Relaxed structures from a DFT study of these cases:
- an As vacancy with added N near the interface of Al2O3 on Ga-terminated GaAs(001)
- an As vacancy near the interface of Al2O3 on Ga-terminated GaAs(001)

They can include metastable forms and reference structures, such as a clean host or a free molecule. Learned potentials proposed many of the starting structures, and made any amorphous part.

A periodic cell (Al56As47Ga56H2NO95, charge +1, net moment 1 μB), relaxed in r2SCAN:
257
Lattice="11.3358 0 0 0 11.3358 0 -0.0466 0.1965 31.2178" pbc="T T T"
Ga 8.661 8.707 0.161
Ga 2.574 8.835 0.235
Ga 8.159 2.748 0.262
O 1.731 4.105 0.252
Ga 5.787 5.521 0.323
Ga 0.127 11.271 0.31
Ga 5.263 0.486 0.484
Ga 2.861 2.918 0.976
As 9.803 4.311 1.39
As 1.247 7.175 1.477
As 7.048 7.292 1.489
As 4.088 10.083 1.711
As 9.879 10.085 1.739
As 1.324 1.36 1.915
As 6.947 1.484 1.882
As 4.354 4.468 1.956
Ga 8.445 5.769 2.915
Ga 11.21 2.995 2.993
Ga 2.679 5.873 3.038
Ga 5.596 8.639 3.007
Ga 11.281 8.563 3.05
Ga 8.432 0.071 3.2
Ga 2.769 0.042 3.3
Ga 5.685 2.998 3.332
As 9.826 7.164 4.449
As 9.822 1.601 4.51
As 1.304 4.391 4.458
As 4.139 7.269 4.466
As 6.971 10.003 4.546
As 4.177 1.551 4.619
As 7.112 4.473 4.572
As 1.298 9.963 4.587
Ga 11.231 0.14 5.916
Ga 2.713 2.994 5.947
Ga 11.244 5.794 5.915
Ga 5.57 5.853 5.896
Ga 8.421 8.579 5.916
Ga 5.593 0.128 6.003
Ga 8.451 2.996 5.98
Ga 2.761 8.622 5.984
As 4.158 4.432 7.324
As 9.819 10.048 7.326
As 1.298 1.555 7.356
As 7.006 1.591 7.38
As 9.846 4.405 7.39
As 1.319 7.213 7.366
As 6.973 7.229 7.366
As 4.142 10.065 7.402
Ga 2.705 0.15 8.809
Ga 8.419 0.135 8.76
Ga 5.564 3.027 8.779
Ga 11.231 2.963 8.798
Ga 2.759 5.827 8.78
Ga 8.391 5.808 8.789
Ga 5.577 8.661 8.804
Ga 11.245 8.661 8.783
As 9.8 1.545 10.21
As 4.139 1.597 10.166
As 1.325 4.405 10.152
As 6.964 4.442 10.244
As 9.801 7.249 10.18
As 4.139 7.27 10.221
As 7.004 10.089 10.184
As 1.284 10.078 10.262
Ga 5.577 0.189 11.577
Ga 8.353 2.939 11.63
Ga 2.708 2.998 11.584
Ga 11.25 5.826 11.556
Ga 8.396 8.66 11.625
Ga 11.176 0.154 11.711
Ga 5.577 5.923 11.689
Ga 2.742 8.677 11.698
As 9.849 4.372 12.926
As 1.317 1.604 13.035
As 4.1 4.447 12.962
As 1.263 7.216 13.045
As 4.22 10.143 13.029
As 6.922 1.558 13.079
As 6.941 7.426 13.139
As 9.704 10.069 13.133
Ga 8.414 5.815 14.23
Ga 2.831 0.249 14.427
Ga 5.413 3.008 14.408
Ga 2.765 5.849 14.448
Ga 11.208 3.001 14.452
Ga 11.273 8.731 14.477
Ga 8.076 11.281 14.631
Ga 5.7 9.083 14.754
As 6.957 4.476 15.577
N 6.762 10.394 15.728
As 9.782 1.44 15.77
As 9.901 7.014 15.775
As 4.086 7.401 15.813
As 1.556 10.024 15.766
As 1.394 4.316 15.927
As 4.108 1.656 15.999
Ga 8.209 2.899 16.868
Ga 0.161 0.189 16.999
Ga 5.908 0.261 16.992
Ga 5.55 5.886 16.977
Ga 0.247 5.931 17.336
Ga 8.421 7.445 17.538
Ga 2.386 2.692 17.606
Ga 2.691 8.548 17.654
O 7.02 1.7 17.807
O 6.693 7.153 17.937
O 0.959 7.639 17.895
H 4.91 4.868 17.97
O 1.27 1.214 18.19
O 8.705 3.697 18.436
O 11.189 10.341 18.436
O 4.939 11.071 18.518
O 4.348 8.278 18.644
O 11.278 5.037 18.921
Al 11.193 8.641 18.858
O 2.835 3.864 18.985
O 9.555 7.815 18.966
O 2.377 9.948 19.158
Al 7.562 2.363 19.449
Al 1.149 11.249 19.547
Al 5.848 7.561 19.566
Al 10.048 3.826 19.669
Al 4.079 9.664 19.744
Al 5.261 0.714 19.916
O 6.407 3.727 20.03
Al 4.404 3.991 20.067
Al 1.405 4.704 20.139
O 9.161 2.25 20.249
O 4.96 5.999 20.233
O 6.955 0.702 20.257
O 1.905 6.556 20.287
O 0.364 3.124 20.358
O 7.386 6.835 20.373
O 6.125 9.231 20.427
O 4.387 2.151 20.548
O 0.064 8.584 20.63
Al 8.905 7.621 20.666
Al 7.259 5.121 20.8
O 10.931 11.257 20.767
O 9.079 4.856 20.869
O 1.898 0.837 20.992
Al 3.495 6.646 21.034
O 4.343 10.972 21.043
O 3.876 8.398 21.14
O 8.78 9.325 21.103
Al 7.359 10.465 21.184
Al 9.76 1.099 21.339
O 3.109 4.596 21.265
Al 0.616 7.034 21.438
Al 10.445 9.78 21.6
Al 3.482 1.09 21.713
Al 0.933 2.157 21.681
O 0.343 5.253 21.666
O 9.922 7.091 22.079
O 8.578 0.217 22.203
Al 5.065 9.204 22.237
Al 10.027 5.205 22.411
O 6.78 5.153 22.512
O 10.782 1.808 22.617
O 2.15 2.744 22.835
O 6.487 10.287 22.817
O 3.557 6.523 22.901
Al 2.976 4.449 23.031
O 1.072 7.641 23.046
O 6.077 7.818 23.022
O 6.688 2.074 23.247
O 9.042 3.814 23.32
Al 5.404 6.134 23.313
O 10.776 9.671 23.331
O 4.018 0.798 23.378
Al 7.251 3.752 23.513
O 4.638 4.345 23.598
O 3.75 9.37 23.572
Al 7.675 0.316 23.744
Al 2.671 7.887 23.809
Al 10.675 7.575 23.853
Al 9.865 2.417 24.008
O 10.658 5.78 24.043
Al 7.163 8.819 24.088
Al 5.339 1.573 24.247
O 1.518 0.665 24.274
Al 3.097 10.867 24.419
O 8.266 10.156 24.548
Al 0.405 10.648 24.479
Al 1.554 2.557 24.616
O 2.046 4.428 24.576
O 8.794 7.777 24.686
O 8.77 1.362 24.837
O 11.17 3.051 24.975
O 1.79 9.656 25.001
O 5.297 6.254 25.067
O 6.433 0.466 25.195
O 6.815 4.179 25.153
Al 5.001 4.42 25.389
Al 10.88 4.768 25.424
O 4.666 2.611 25.476
O 2.35 7.16 25.489
Al 9.5 9.364 25.503
O 11.039 8.151 25.582
O 6.12 8.929 25.608
O 10.627 10.76 25.829
O 4.001 11.374 25.898
Al 2.258 5.438 26.037
Al 1.355 8.446 26.236
O 9.394 5.109 26.343
Al 5.848 7.308 26.33
Al 7.796 1.135 26.416
O 2.035 2.282 26.378
Al 5.655 10.5 26.361
Al 8.96 7.078 26.509
Al 3.707 1.701 26.586
Al 7.6 4.549 26.71
O 3.772 4.829 26.652
O 0.636 5.209 26.757
O 7.335 6.482 26.808
O 7.931 2.766 27.039
O 8.878 8.896 27.093
O 4.612 7.217 27.58
Al 10.546 11.079 27.558
O 6.682 11.477 27.607
O 9.078 0.671 27.808
Al 0.869 2.292 27.775
O 6.062 4.508 27.812
O 2.093 9.008 27.762
O 4.827 9.825 27.838
O 0.706 0.548 28.028
O 10.678 3.15 27.998
O 9.939 6.902 28.005
Al 10.398 5.16 28.112
O 4.356 1.661 28.201
Al 4.518 5.52 28.259
Al 9.018 2.642 28.434
Al 3.75 8.521 28.395
O 11.01 9.69 28.517
O 8.638 4.499 28.767
Al 9.657 8.539 28.764
Al 4.837 11.3 28.766
Al 1.428 10.349 28.92
O 1.867 2.838 29.122
O 3.039 5.383 29.115
Al 7.694 11.449 29.215
Al 6.962 4.86 29.297
O 3.031 11.286 29.296
Al 3.147 1.717 29.523
O 0.1 5.346 29.59
O 5.694 6.042 29.728
O 8.422 9.836 29.71
Al 1.716 4.578 29.79
O 8.283 1.842 29.885
O 3.521 8.483 30.078
O 6.009 11.448 30.086
H 10.773 0.976 30.395
O 9.78 7.727 30.478
O 1.172 10.155 30.71
O 6.902 4.236 30.938
O 3.941 1.986 31.051
Ga 10.857 6.264 31.139

A periodic cell (Al56As47Ga56H2NO95, charge -2), relaxed in r2SCAN:
257
Lattice="11.3358 0 0 0 11.3358 0 -0.0466 0.1965 31.2178" pbc="T T T"
Ga 8.666 8.706 0.157
Ga 2.585 8.834 0.233
Ga 8.169 2.75 0.263
O 1.714 4.077 0.25
Ga 5.803 5.514 0.317
Ga 0.136 11.269 0.313
Ga 5.273 0.484 0.481
Ga 2.863 2.911 0.98
As 9.812 4.312 1.384
As 1.258 7.174 1.471
As 7.058 7.287 1.484
As 4.1 10.08 1.705
As 9.884 10.082 1.732
As 1.331 1.351 1.918
As 6.955 1.482 1.876
As 4.359 4.466 1.942
Ga 8.454 5.766 2.923
Ga 11.215 2.99 2.998
Ga 2.687 5.868 3.042
Ga 5.604 8.634 3.011
Ga 11.287 8.559 3.052
Ga 8.438 0.067 3.202
Ga 2.777 0.034 3.305
Ga 5.688 2.996 3.331
As 9.835 7.16 4.448
As 9.828 1.595 4.505
As 1.312 4.384 4.454
As 4.148 7.263 4.46
As 6.979 9.997 4.541
As 4.184 1.546 4.614
As 7.117 4.469 4.568
As 1.305 9.954 4.585
Ga 11.237 0.134 5.922
Ga 5.574 5.847 5.904
Ga 11.25 5.787 5.922
Ga 8.427 8.576 5.924
Ga 5.599 0.124 6.007
Ga 2.719 2.986 5.953
Ga 8.457 2.989 5.983
Ga 2.767 8.611 5.987
As 4.164 4.424 7.322
As 9.823 10.046 7.326
As 1.304 1.545 7.353
As 7.013 1.583 7.376
As 9.852 4.395 7.386
As 1.329 7.201 7.362
As 6.982 7.221 7.363
As 4.152 10.053 7.392
Ga 2.709 0.129 8.806
Ga 8.428 0.141 8.775
Ga 5.571 3.021 8.783
Ga 11.237 2.958 8.805
Ga 2.761 5.815 8.791
Ga 8.393 5.794 8.797
Ga 11.252 8.65 8.781
Ga 5.587 8.657 8.808
As 4.148 1.577 10.146
As 9.806 1.553 10.22
As 1.329 4.39 10.158
As 6.968 4.426 10.249
As 9.818 7.229 10.167
As 4.152 7.26 10.211
As 7.017 10.081 10.183
As 1.286 10.063 10.251
Ga 5.586 0.191 11.571
Ga 2.714 2.964 11.575
Ga 11.247 5.807 11.579
Ga 8.428 8.65 11.615
Ga 11.178 0.143 11.706
Ga 8.373 2.961 11.669
Ga 5.575 5.913 11.694
Ga 2.732 8.645 11.691
As 4.09 4.42 12.941
As 1.309 1.591 13.027
As 9.845 4.397 12.989
As 1.275 7.191 13.041
As 4.195 10.15 12.99
As 6.931 1.55 13.085
As 7.001 7.377 13.108
As 9.761 10.026 13.119
Ga 2.816 0.243 14.417
Ga 5.45 3.057 14.404
Ga 8.536 5.923 14.391
Ga 11.235 3.007 14.477
Ga 2.629 5.678 14.45
Ga 11.243 8.605 14.543
Ga 5.713 9.027 14.588
Ga 8.116 11.242 14.57
As 7.001 4.497 15.613
As 4.2 7.218 15.561
As 9.785 1.397 15.75
N 6.785 10.289 15.678
As 1.591 9.98 15.757
As 4.09 1.705 15.937
As 1.132 4.454 16.04
As 9.635 7.415 15.959
Ga 5.863 0.268 16.883
Ga 8.187 2.837 16.854
Ga 5.667 5.985 17.028
Ga 0.138 11.441 16.986
Ga 2.873 8.237 17.263
Ga 7.82 9.065 17.385
Ga 2.245 2.753 17.514
Ga 11.037 6.414 17.707
O 6.973 1.658 17.787
O 6.53 7.465 17.793
O 1.189 7.679 17.909
H 4.893 5.053 18.042
O 1.2 1.253 18.158
O 4.896 10.993 18.315
O 8.602 3.596 18.465
O 11.078 10.419 18.485
O 4.079 8.28 18.709
O 11.162 4.949 18.876
Al 0.385 8.829 19.041
O 2.735 3.73 19.082
O 10.295 7.585 19.111
Al 7.458 2.323 19.447
O 1.967 9.959 19.406
Al 6.015 7.689 19.494
Al 0.962 11.433 19.579
Al 9.897 3.813 19.697
Al 5.255 0.367 19.808
Al 3.518 9.398 19.918
Al 4.358 3.619 20.035
O 6.266 3.701 20.02
Al 1.227 4.661 20.014
O 7.595 6.891 20.142
O 6.918 0.563 20.248
O 1.961 6.385 20.338
O 4.407 1.866 20.441
O 9.003 2.263 20.363
O 0.232 3.068 20.358
O 5.272 6.258 20.368
Al 9.149 7.577 20.451
O 6.148 9.173 20.553
Al 7.038 5.286 20.704
O 10.893 11.321 20.829
O 8.983 4.871 20.878
O 0.319 8.692 20.865
O 1.853 0.918 21.022
Al 3.621 6.467 21.005
O 8.889 9.277 21.009
O 4.213 10.748 20.98
Al 7.435 10.371 21.171
O 3.521 4.553 21.298
O 3.714 8.271 21.286
Al 9.706 1.129 21.391
Al 0.656 7.002 21.465
Al 3.481 0.921 21.628
O 0.32 5.197 21.644
Al 10.492 9.786 21.626
Al 0.892 2.22 21.723
O 10.011 7.099 22.05
O 8.585 0.146 22.229
Al 5.082 9.15 22.178
Al 9.978 5.22 22.367
O 6.768 5.188 22.489
O 10.751 1.823 22.67
O 2.096 2.861 22.839
O 6.5 10.253 22.832
O 3.589 6.402 22.947
Al 3.079 4.452 23.037
O 1.114 7.558 23.111
O 6.056 7.803 23.067
O 6.697 2.076 23.224
O 4.019 0.79 23.32
O 9.024 3.833 23.337
Al 5.435 6.111 23.339
O 10.761 9.671 23.392
Al 7.232 3.775 23.466
O 3.76 9.358 23.589
Al 7.654 0.31 23.735
O 4.711 4.265 23.678
Al 10.705 7.568 23.827
Al 2.739 7.826 23.755
Al 9.846 2.458 24.042
O 10.636 5.777 24.029
Al 7.146 8.842 24.081
Al 5.323 1.613 24.203
O 1.531 0.708 24.25
Al 3.099 10.861 24.403
Al 0.409 10.7 24.48
Al 1.559 2.611 24.605
O 2.103 4.453 24.599
O 8.24 10.177 24.596
O 8.803 7.794 24.679
O 8.757 1.373 24.843
O 11.175 3.077 24.999
O 1.778 9.724 25.035
O 6.859 4.175 25.149
O 5.317 6.23 25.101
O 6.406 0.486 25.177
Al 5.045 4.399 25.449
Al 10.908 4.8 25.414
O 4.697 2.589 25.515
O 2.41 7.189 25.495
Al 9.526 9.377 25.46
O 11.052 8.13 25.59
O 6.118 8.931 25.622
O 10.631 10.784 25.831
O 3.989 11.369 25.888
Al 2.295 5.467 26.037
Al 1.377 8.46 26.204
Al 5.87 7.31 26.336
Al 5.649 10.512 26.337
Al 7.784 1.148 26.397
O 2.039 2.286 26.374
O 9.428 5.117 26.354
Al 8.997 7.108 26.489
Al 3.701 1.684 26.582
Al 7.641 4.564 26.692
O 3.786 4.83 26.693
O 0.664 5.238 26.756
O 7.373 6.5 26.809
O 7.945 2.774 27.047
O 8.918 8.921 27.08
O 4.633 7.225 27.593
Al 10.541 11.075 27.556
O 6.68 11.488 27.594
O 9.077 0.674 27.815
Al 0.876 2.293 27.763
O 6.087 4.523 27.794
O 2.094 9.008 27.758
O 4.829 9.837 27.829
O 0.705 0.551 28.026
O 10.693 3.154 28.001
O 9.949 6.913 28.008
Al 10.418 5.174 28.101
O 4.357 1.663 28.198
Al 4.537 5.53 28.273
Al 9.034 2.644 28.434
Al 3.754 8.533 28.383
O 11.017 9.702 28.534
O 8.664 4.503 28.774
Al 9.667 8.547 28.756
Al 4.849 11.309 28.756
Al 1.431 10.35 28.914
O 1.876 2.84 29.112
O 3.086 5.371 29.174
Al 7.706 11.455 29.199
Al 6.987 4.864 29.284
O 3.036 11.288 29.288
Al 3.15 1.717 29.519
O 0.124 5.358 29.58
O 5.73 6.052 29.721
O 8.422 9.836 29.701
Al 1.73 4.574 29.794
O 8.295 1.845 29.884
O 3.53 8.488 30.067
O 6.02 11.453 30.075
H 10.787 0.974 30.393
O 9.789 7.731 30.472
O 1.186 10.158 30.706
O 6.904 4.224 30.919
O 3.946 1.983 31.045
Ga 10.868 6.267 31.136

A periodic cell (Al56As47Ga56H2NO95, charge -1, net moment 1 μB), relaxed in r2SCAN:
257
Lattice="11.3358 0 0 0 11.3358 0 -0.0466 0.1965 31.2178" pbc="T T T"
O 1.729 4.1 0.244
Ga 8.661 8.706 0.165
Ga 2.575 8.837 0.237
Ga 8.159 2.752 0.274
Ga 5.789 5.525 0.33
Ga 0.127 11.274 0.315
Ga 5.261 0.487 0.484
Ga 2.86 2.918 0.976
As 9.802 4.315 1.395
As 1.247 7.179 1.48
As 7.048 7.295 1.495
As 4.086 10.086 1.711
As 9.877 10.088 1.739
As 1.323 1.363 1.915
As 6.941 1.484 1.884
As 4.35 4.471 1.956
Ga 8.443 5.772 2.932
Ga 11.207 2.996 3.004
Ga 2.678 5.875 3.049
Ga 5.593 8.643 3.017
Ga 11.277 8.567 3.06
Ga 8.428 0.073 3.206
Ga 2.764 0.045 3.307
Ga 5.679 3.001 3.341
As 9.817 1.602 4.512
As 1.301 4.393 4.462
As 9.823 7.17 4.458
As 4.136 7.273 4.471
As 6.967 10.006 4.549
As 4.172 1.552 4.625
As 7.107 4.474 4.58
As 1.292 9.966 4.594
Ga 11.223 0.143 5.928
Ga 11.24 5.796 5.926
Ga 5.563 5.855 5.91
Ga 8.412 8.587 5.929
Ga 5.587 0.13 6.014
Ga 2.707 2.997 5.957
Ga 8.447 2.995 5.991
Ga 2.753 8.623 5.995
As 4.149 4.434 7.332
As 9.807 10.057 7.337
As 1.29 1.559 7.361
As 7.001 1.589 7.387
As 9.843 4.405 7.395
As 1.313 7.213 7.373
As 6.967 7.234 7.373
As 4.139 10.064 7.407
Ga 8.41 0.145 8.786
Ga 2.698 0.151 8.81
Ga 5.557 3.029 8.783
Ga 11.225 2.968 8.813
Ga 2.748 5.829 8.796
Ga 8.387 5.811 8.793
Ga 5.566 8.659 8.82
Ga 11.232 8.66 8.786
As 4.132 1.598 10.164
As 9.79 1.567 10.233
As 1.32 4.405 10.174
As 6.954 4.447 10.239
As 9.803 7.238 10.184
As 4.128 7.265 10.238
As 1.274 10.079 10.248
As 6.996 10.083 10.199
Ga 5.561 0.194 11.576
Ga 2.711 2.997 11.598
Ga 11.248 5.827 11.587
Ga 8.389 8.638 11.63
Ga 11.168 0.147 11.7
Ga 8.348 2.988 11.651
Ga 5.567 5.907 11.7
Ga 2.712 8.679 11.696
As 1.303 1.607 13.03
As 4.09 4.436 13.001
As 9.818 4.43 12.986
As 4.178 10.155 13.011
As 6.905 1.586 13.059
As 1.254 7.229 13.066
As 6.937 7.387 13.137
As 9.726 10.043 13.102
Ga 2.795 0.237 14.439
Ga 11.194 3.008 14.435
Ga 8.438 5.894 14.376
Ga 5.432 3.009 14.458
Ga 2.748 5.856 14.471
Ga 11.19 8.651 14.535
Ga 8.07 11.279 14.508
Ga 5.66 9.051 14.664
N 6.712 10.41 15.526
As 9.8 1.389 15.716
As 6.994 4.43 15.652
As 4.122 7.368 15.832
As 1.538 9.982 15.753
As 1.288 4.386 15.935
As 4.023 1.684 16.001
As 9.693 7.271 15.967
Ga 8.23 2.766 16.878
Ga 0.177 0.169 16.977
Ga 5.675 5.935 17.033
Ga 0.059 6.024 17.352
Ga 6.756 10.777 17.43
Ga 2.32 2.737 17.579
Ga 2.694 8.517 17.621
Ga 8.141 8.501 17.654
O 7.192 1.469 17.876
O 0.957 7.656 17.925
H 4.973 4.925 18.034
O 6.725 7.224 17.975
O 1.251 1.237 18.183
O 8.751 3.575 18.443
O 5.127 10.889 18.445
O 11.21 10.371 18.461
O 4.303 8.187 18.702
O 11.263 5.039 18.933
Al 11.184 8.665 18.874
O 2.809 3.89 18.961
O 9.557 7.912 18.98
O 2.421 9.992 19.134
Al 7.626 2.308 19.468
Al 1.172 11.262 19.528
Al 5.88 7.51 19.564
Al 10.062 3.804 19.676
Al 4.086 9.615 19.733
Al 5.313 0.667 19.769
O 6.451 3.694 20.021
Al 4.416 3.988 20.007
Al 1.412 4.698 20.113
O 6.967 0.655 20.303
O 9.175 2.249 20.344
O 4.986 5.978 20.279
O 1.912 6.535 20.29
O 4.412 2.112 20.403
O 0.374 3.115 20.365
O 7.399 6.811 20.421
O 6.12 9.165 20.499
Al 8.92 7.612 20.626
O 0.126 8.602 20.649
Al 7.282 5.095 20.797
O 10.955 11.246 20.809
O 9.1 4.838 20.88
O 1.925 0.851 20.991
Al 3.503 6.644 21.014
O 4.385 10.964 20.956
O 3.131 4.555 21.247
O 3.831 8.399 21.179
O 8.786 9.301 21.165
Al 7.367 10.436 21.212
Al 9.782 1.073 21.386
Al 0.627 7.028 21.433
Al 3.554 1.056 21.608
Al 10.466 9.755 21.608
Al 0.951 2.158 21.691
O 0.376 5.239 21.69
O 9.962 7.086 22.059
O 8.59 0.2 22.244
Al 5.089 9.16 22.222
Al 10.051 5.203 22.403
O 6.79 5.125 22.517
O 10.809 1.791 22.656
O 6.49 10.264 22.846
O 2.113 2.786 22.863
O 3.555 6.497 22.895
Al 2.962 4.461 23.014
O 6.08 7.793 23.044
O 1.086 7.635 23.051
O 4.023 0.805 23.313
O 6.699 2.066 23.25
O 9.059 3.812 23.342
Al 5.409 6.106 23.294
O 10.774 9.656 23.355
Al 7.271 3.74 23.516
O 4.628 4.331 23.591
O 3.77 9.368 23.575
Al 7.676 0.319 23.759
Al 10.692 7.58 23.84
Al 2.692 7.879 23.786
Al 9.878 2.416 24.024
O 10.657 5.787 24.049
Al 7.164 8.826 24.083
Al 5.327 1.575 24.219
O 1.531 0.673 24.277
Al 3.102 10.875 24.379
Al 0.412 10.66 24.475
Al 1.554 2.577 24.614
O 2.049 4.452 24.59
O 8.256 10.166 24.586
O 8.8 7.784 24.684
O 8.772 1.37 24.856
O 11.173 3.056 25.003
O 1.796 9.668 24.99
O 5.291 6.239 25.058
O 6.423 0.479 25.197
O 6.808 4.164 25.157
Al 4.988 4.412 25.372
Al 10.888 4.778 25.427
O 4.651 2.605 25.458
O 2.371 7.171 25.487
Al 9.514 9.364 25.493
O 11.047 8.146 25.586
O 6.116 8.926 25.608
O 10.638 10.764 25.83
O 4 11.377 25.867
Al 2.266 5.452 26.042
Al 1.366 8.456 26.217
O 9.397 5.107 26.349
Al 5.843 7.302 26.311
Al 5.65 10.502 26.343
Al 7.791 1.14 26.419
O 2.033 2.285 26.379
Al 8.964 7.084 26.501
Al 3.701 1.693 26.57
Al 7.596 4.551 26.704
O 3.78 4.829 26.66
O 0.64 5.222 26.767
O 7.336 6.483 26.793
O 7.929 2.769 27.053
O 8.89 8.901 27.09
O 4.618 7.22 27.577
Al 10.543 11.077 27.557
O 6.676 11.478 27.607
O 9.075 0.669 27.812
Al 0.868 2.295 27.771
O 6.073 4.513 27.823
O 2.091 9.014 27.752
O 4.818 9.834 27.823
O 0.702 0.551 28.029
O 10.679 3.151 28.006
O 9.93 6.903 28.008
Al 10.399 5.166 28.114
O 4.356 1.663 28.185
Al 4.529 5.523 28.26
Al 9.019 2.648 28.444
Al 3.748 8.527 28.383
O 11.01 9.694 28.524
O 8.649 4.502 28.784
Al 9.657 8.541 28.764
Al 4.845 11.307 28.754
Al 1.429 10.353 28.918
O 1.871 2.844 29.113
O 3.051 5.386 29.121
Al 7.696 11.451 29.215
Al 6.972 4.868 29.306
O 3.033 11.293 29.285
Al 3.15 1.723 29.513
O 0.107 5.355 29.588
O 5.704 6.052 29.732
O 8.418 9.835 29.708
Al 1.721 4.583 29.786
O 8.282 1.843 29.889
O 3.513 8.492 30.066
O 6.008 11.45 30.081
H 10.774 0.973 30.392
O 9.781 7.729 30.477
O 1.177 10.163 30.707
O 6.898 4.235 30.94
O 3.942 1.991 31.041
Ga 10.86 6.265 31.146
